We ran DFT (r2SCAN) on rhombohedral ThHfN2 (No. 166) and found that its E_f is -1.80 eV atom⁻¹.